BiSbTe3, neutral bismuth-on-antimony antisite defect in a sheet, 20-atom cell by PBE → thickness excluding van der Waals radii 7.557 Å, mean radial displacement of the defect's first coordination shell (positive outward) 0.055 Å, largest host-atom relaxation distance 0.081 Å
Cd2SbPS6, neutral antimony-on-cadmium antisite defect in a sheet, 30-atom cell by PBEsol → thickness excluding van der Waals radii 3.509 Å, mean radial displacement of the defect's first coordination shell (positive outward) 0.038 Å, largest host-atom relaxation distance 0.106 Å
HfSeTe, phosphorus substituting for selenium in a sheet, under +2.4% of biaxial strain in its plane, 8.33% P by PBE → thickness excluding van der Waals radii 3.635 Å, average bond length at the dopant site (3 nearest neighbors) 2.535 Å, relative change in area per atom 0.000 %
ordered Bi2Se0.5Te2.5, neutral vacancy on the bismuth sublattice (next to 2 Se and 4 Te) in a sheet, 20-atom cell by PBEsol → thickness excluding van der Waals radii 7.659 Å
HfSe2, neutral vacancy on the hafnium sublattice in a sheet, 36-atom cell by PBEsol → thickness excluding van der Waals radii 3.177 Å, mean radial displacement of the defect's first coordination shell (positive outward) -0.013 Å, largest host-atom relaxation distance 0.082 Å
PtSe2, neutral Pt vacancy in a sheet, 36-atom cell by PBE → thickness excluding van der Waals radii 3.678 Å, mean radial displacement of the defect's first coordination shell (positive outward) -0.096 Å, largest host-atom relaxation distance 0.651 Å
TaS2, neutral S-on-Ta antisite in a sheet, 36-atom cell by PBEsol → thickness excluding van der Waals radii 3.358 Å, mean radial displacement of the defect's first coordination shell (positive outward) 0.105 Å, largest host-atom relaxation distance 0.239 Å
SnPtSe4, bismuth substituting for tin in a sheet, 16.7% Bi by PBEsol → thickness excluding van der Waals radii 3.094 Å, average bond length at the dopant site (6 nearest neighbors) 2.824 Å, relative change in area per atom 0.639 %
LiSbSe2, tin substituting for antimony in a sheet, under +1% of biaxial strain in its plane, 12.5% Sn by PBEsol (remark: doubtful: the k-mesh, or the interpolation on it, may be too coarse) → thickness excluding van der Waals radii 8.758 Å, mean nearest-neighbor distance dNN of the dopant site 2.576 Å
MoS2, neutral S vacancy in a sheet, 36-atom cell by PBE → thickness excluding van der Waals radii 3.205 Å, mean radial displacement of the defect's first coordination shell (positive outward) -0.005 Å, largest host-atom relaxation distance 0.080 Å
NbSnS2Se2 (P2/m), sheet, 1 layer by PBE+D3(BJ) → thickness excluding van der Waals radii 3.230 Å, lattice constant a 3.588 Å, b 6.513 Å
Sb2Te3, bismuth substituting for tellurium (6-fold site) in a sheet, under -0.5% of biaxial strain in its plane, 8.33% Bi by LDA → thickness excluding van der Waals radii 7.383 Å, average bond length at the dopant site (6 nearest neighbors) 3.097 Å, relative change in area per atom 0.000 %
3R graphite (C), nanosheet, 2 layers by rev-vdW-DF2 (remark: doubtful: differences from other cells or methods may come from unequal k-meshes, smearings or other settings) → thickness excluding van der Waals radii 3.341 Å, average spacing between neighboring layers 3.341 Å
Mo3S4Se2, neutral Mo vacancy (next to 3 S and 3 Se) in a sheet, 27-atom cell by PBEsol → thickness excluding van der Waals radii 3.434 Å, mean radial displacement of the defect's first coordination shell (positive outward) -0.059 Å, largest host-atom relaxation distance 0.369 Å
LaH2, (111) film, about 10 Å thick, with Br for the outermost H by PBEsol → thickness excluding van der Waals radii 10.20 Å, minimum distance d_min from a substitution site to any atom in the rest of the slab 3.002 Å
ordered W0.5Mo0.5S1.5Te0.5, tantalum substituting for tungsten in a sheet, 25% Ta by r²SCAN → thickness excluding van der Waals radii 3.487 Å, average bond length at the dopant site (4 nearest neighbors) 2.437 Å, relative change in area per atom 1.871 %